4H-silicon carbide (P6_3mc), Be substitutional on Si adjacent to a Be substitutional on Si (Be(Si)–Be(Si)), 4H polytype, charge -1, spin 1/2, on the hexagonal site of Si and the hexagonal site of Si, about C1 symmetry, nucleus: C with 1 Be at 1.80 Å and 3 Si at 1.84 to 1.86 Å, 3.21 Å from the atom with the most spin
functional: DFT-HSE06
principal ¹³C hyperfine coupling constant of smallest magnitude: 7.59 MHz
A(¹³C) principal value (second largest in magnitude): 8.14 MHz
¹³C hyperfine tensor eigenvalue with the largest absolute value: 27.9 MHz
core polarisation term of the ¹³C isotropic HFCC: -7.28 MHz

breaking of the Si-O bond of SiH3-OH by the OH⁻ anion in aqueous medium, 3 additional explicit water molecules, 1 M etchant, associative mechanism
functional: DLPNO-CCSD(T)/CBS//B3LYP-D4 plus ωB97M-V/SMD solvation
remark: this method missed its lab check
G(reactant complex) − G(separated reactants) at 25 °C: -12.3 kJ/mol
Gibbs free energy change at 25 °C from the separated reactants to transition state 1 (Si-O bond-forming step): 42.6 kJ/mol
G_rel of the intermediate (adduct, 25 °C, separated reactants as reference): 12.8 kJ/mol
free energy of the second transition state (Si–O bond breaking) relative to the isolated reactants at 25 °C: 43.1 kJ/mol
Gibbs free energy of the product complex relative to the separated reactants at 25 °C: -16.3 kJ/mol

protolytic ligand substitution of HfI4(g) with CH3CH(CH3)OH(g) that produces Hf(CH3CH(CH3)O)I3(g) and releases HI(g)
functional: PBE0-D3(BJ)//ωB97X-D3(BJ)
remark: the same calculation in ωB97M-V missed its lab check on transition metals' reaction enthalpies
enthalpy of reaction at 298 K: -23.9 kJ/mol

amorphous SiO2 (OH/Si = 1/6, modeled as Si36O75H6), reaction Si-O + HBr → Si-Br + H-O of one molecule with one Si-O bond, single reaction site picked for a low TS: breaking bond 1.64 Å, first shell of attacked Si 4 O, first shell of leaving O 2 Si, angle at leaving atom 125°
functional: PBE0-D3(BJ) on r2SCAN+rVV10 geometries
remark: barely checked against measurements; the glass is a bond-switching model; probably about 0.2 eV too low, to judge by coupled cluster on molecules; the highest of 2 saddles; a higher saddle may lie on the way
relative TS energy ΔE_TS (w.r.t. the gas-phase reactant and guest-free glass): 0.60 eV
barrier to reaction from the molecule's energetically most favourable state beside the bond: 1.11 eV

Al-doped Ir(111)/bilayer graphene coincidence interface, solute coverage of one atom per 0.83 nm², surface unit cells matched 13:16, relative rotation 13.9°, -0.5% and -0.5% strain on graphene
functional: r2SCAN+rVV10
remark: the same calculation in r2SCAN missed its lab check; an idealized interface, with no sites tried inside the graphene
Rice-Wang strengthening energy η per solute atom (η < 0 for embrittlement, solute on the graphene side after separation): 4.62 eV
per-area change in the work of separation for a solute on the graphene fracture surface: 0.89 J/m2

Ti_i in amorphous In2O3, midgap Fermi level
functional: DFT-r2SCAN
remark: not checked against measurements; a learned potential made the glass; the cell was lower at charge +3, which isn't counted
charge state with the lowest formation energy: 4 e

gaseous OsO3F2, name: difluorotrioxoosmium
functional: binary-encounter-Bethe (BEB) theory on G0W0 levels//ωB97X-D3(BJ)
remark: not checked against measurements
total electron-impact ionization cross section at 15 eV: 0.218 Å²
total electron-impact ionization cross section at 20 eV: 1.85 Å²
total electron-impact ionization cross section at 30 eV: 5.18 Å²
total electron-impact ionization cross section at 50 eV: 8.73 Å²
total electron-impact ionization cross section at 70 eV: 10.1 Å²
total electron-impact ionization cross section at 100 eV: 10.7 Å²

metathesis reaction Pt(CH2CHCH2)2 + BH3 → PtH(CH2CHCH2) + BH2CH2CHCH2 in the gas phase
functional: CCSD(T)//ωB97X-D3(BJ)
remark: not checked against measurements; its basis overbinds saddles with such heavy atoms, so the barrier is probably too low
TS enthalpy at 298 K relative to separated reactants (singlet pathway, step 1 of 2): 10.4 kJ/mol

bare La2O3(0001) in its hexagonal polymorph, ordered monolayer of the thiol C6H6S (R-SH → RS* + H*, R = phenyl, H* on a surface anion), coverage 4.99 molecules nm⁻², 2 per surface cell
functional: r2SCAN+rVV10 on rev-vdW-DF2 geometries
remark: not checked against measurements; includes a rearrangement of the surface
reaction energy per molecule relative to the uncoated surface and gas-phase molecules (negative = favorable): -1.56 eV

Si(100)-2×1 surface saturated with H–Si–Si–OH dimers, all oriented the same way within a row, S atom (in a molecule with no bond to the surface; bonded to 3 O and C; accepting an H bond from O) of intact adsorbed MeSO3H, surface coverage 0.85 nm⁻²
functional: PBEsol ΔSCF on r2SCAN+rVV10 geometries
remark: its lab check passed, but had no case like this; the surface is metastable, as it has a lower form; at best metastable, as a reacted form is lower
E_B(S 2p3/2) (adsorbate-free surface E_vac = 0, calibrated to one experimental line): 173.17 eV

Bi cluster with 5 atoms on Rh(111), lowest-lying isomer found, unreacted with the support
functional: DFT-PBEsol
remark: the same calculation in r2SCAN+rVV10 missed its lab check; a larger cell may hold a lower, longer shape
E_b = [n E_adatom/slab − E_cluster/slab − (n − 1) E_slab]/n: -0.06 eV
energy to remove one atom from the cluster as an isolated adatom: -0.20 eV
E_b/n relative to isolated gas-phase atoms (positive = bound): 4.59 eV
E_3 + E_2 − E_N (adsorbed clusters, N the total number of atoms): -0.31 eV

a 6-layer stack of WSe2 in AbA BcB CaC AbA BcB AbA stacking, sites lettered from the bottom, anions in capitals
functional: rev-vdW-DF2
remark: not checked against measurements; sensitive to the choice of valence shells
van der Waals gap between the facing atomic planes of layers 1 and 2 from the bottom: 3.182 Å
van der Waals gap between the facing atomic planes of layers 2 and 3 from the bottom: 3.183 Å
van der Waals gap between the facing atomic planes of layers 3 and 4 from the bottom: 3.185 Å
van der Waals gap between the facing atomic planes of layers 4 and 5 from the bottom: 3.183 Å
van der Waals gap between the facing atomic planes of layers 5 and 6 from the bottom: 3.182 Å

the reaction CH3CH(CH3)OH* → CH3CH(CH2)OH* + H* on Ir(111) precovered with 1.9 (EtCp) per nm², 1.61 nm² cell
functional: optB88-vdW//rev-vdW-DF2
remark: the same calculation in rev-vdW-DF2 missed its lab check on clean surfaces' barriers
barrier height from the adsorbed reactant to the transition state: 0.95 eV

rhombohedral LAO, Mg substitutional on Al adjacent to a Si substitutional on Al (Mg(Al)–Si(Al)), ground-state configuration in each charge state
functional: DD-r2SCAN
remark: rough, as the host's stress is far from linear; the supercell may bias an open shell's anisotropy; not checked against measurements
change in formation energy per unit tensile biaxial strain in the (001) plane for charge state +2 with the Fermi level at the valence band maximum: -170 meV/%
dE_f/dε for uniaxial stress ∥ [100] (ε > 0 in tension, q = +2, E_F = E_VBM, min. over orientations): -47 meV/%
formation energy change per unit tensile strain under [100] uniaxial stress, highest value over orientations, q = +2, E_F at the valence band maximum: -29 meV/%

H-saturated diamond(111) with every topmost C atom capped by one H, etch step F2(g) → 2 F (near the surface, with no covalent bond to it), with none of the surface's bonds parted, where those two aren't free atoms, but lie 2.0 Å apart as the molecule's anion (the first reaction of F2 near the C-C back bond of (*C)3CH), simulation cell of 0.88 nm²
functional: r2SCAN+rVV10
remark: a state is metallic, and so sensitive to the k-mesh; the gas has taken charge in one state, which semilocal DFT tends to put too low; charges from the smooth valence density
net Bader charge on the atoms originating from the gas, with the products adsorbed: -0.92 e

α-aluminum oxide, Hf substitutional on Al adjacent to a Hf substitutional on Al (Hf(Al)–Hf(Al)), ground-state configuration in each charge state
functional: DFT-HSE06
remark: the spin is unsure; the supercell may bias an open shell's anisotropy; not checked against measurements
formation energy relative to the unstrained crystal at -1.5% hydrostatic volume strain, defect charge 0: 572 meV
formation energy relative to the unstrained crystal at +1.5% hydrostatic volume strain, defect charge 0: -552 meV
ΔE_form (-2% biaxial strain, (001) plane, q = 0): 1090 meV
ΔE_form (+2% biaxial strain, (001) plane, q = 0): -1048 meV
formation energy at -1% strain under [100] uniaxial stress relative to the unstrained crystal, charge state 0, energetically most favourable orientation: 165 meV
formation energy at +1% strain under [100] uniaxial stress relative to the unstrained crystal, charge state 0, energetically most favourable orientation: -232 meV

aluminum nitride (AlN), B substitutional on Al adjacent to an Al monovacancy (B(Al)–V(Al)), C1 geometry, q = -2
functional: DFT-r2SCAN
length of the shortest B–N bond at the defect center: 1.585 Å
total spin magnetic moment: 1 μB

CaMgSi2O6 with an amorphous structure, one He atom
functional: r2SCAN on r2SCAN+rVV10 geometries
remark: not checked against measurements; a learned potential made the glass
dissolution energy at the most favourable site (referenced to the free gas, negative for binding, 5-cell median): 0.09 eV

one Mg adatom on pristine θ-TaN(0001) with Ta termination, not reacted with the substrate
functional: r2SCAN+rVV10
remark: this method missed its lab check; the program warned about an electronic state; the slab's magnetism may be an artefact
energy required to remove the adatom from the surface to vacuum as a free atom: 2.64 eV

InGaZnO4 quenched into the amorphous state at 3 K ps⁻¹, O atom (bonded to 3 In and 1 Ga; 2.88 Å from the defect) at interstitial H (charge +1; as a hydroxyl; nearest metals Ga at 2.4 Å, Zn at 2.5 Å, In at 2.6 Å, In at 3.1 Å and Zn at 3.1 Å)
functional: HSE06 on r2SCAN geometries
remark: such values missed their lab check; a learned potential made the glass
nuclear quadrupole coupling constant C_Q of ¹⁷O: 2.52 MHz

gas-phase dissociative electron attachment e⁻ + AsMe2(SiMe3) → AsMe2⁻ + SiMe3
functional: ωB97M-V//ωB97X-D3(BJ)
remark: not checked against measurements
thermodynamic energy threshold E_thr at 0 K: 2.23 eV

monoclinic (P21/c) Hf0.5Zr0.5O2 with Y on 9.38% of the cation sites and V on 9.38% of the cation sites, stress-free, one quasi-random Hf13Zr13Y3V3O64 cell
functional: r2SCAN+rVV10
remark: not checked against measurements
bulk modulus (Voigt–Reuss–Hill average): 187 GPa
VRH shear modulus: 79 GPa

amorphous indium gallium zinc oxide with an atomic ratio of In:Ga:Zn = 2:3:1, O atom (bonded to 1 In, 1 Ga and 1 Zn; to 2 In, 1 Ga and 1 Zn without the defect; 3.46 Å from the defect) at an O vacancy (charge +2; the missing O was bonded to 3 In and 1 Ga; nearest metals In at 2.4 Å, In at 2.4 Å, In at 2.5 Å, Ga at 2.6 Å and Ga at 2.6 Å)
functional: DFT-r2SCAN
remark: not checked against measurements; a learned potential made the glass; includes a lasting rearrangement of the glass; without the cell's charged background, about 0.2 eV higher per unit of positive charge; with the core hole its sign may differ
initial-state O 1s binding energy relative to the average for oxygen in the defect-free film: -0.07 eV
initial-state O 1s core-level shift (CLS) from the same atom's binding energy in the pristine structure: -0.23 eV

nickel at the coincidence-lattice interface between Mo(110) and the Si-terminated (111) face of cubic 3C-SiC, one impurity atom per 0.84 nm², near-coincidence match of 6:5 surface cells, in-plane rotation 19.5°, misfit accommodated by straining SiC 2.3% and 0.2%
functional: DFT-r2SCAN
remark: not checked against measurements; an idealized interface, with no sites tried inside the SiC
free-surface segregation energy of a substitutional solute in molybdenum, segregated to the Mo fracture surface (negative if bound): -1.25 eV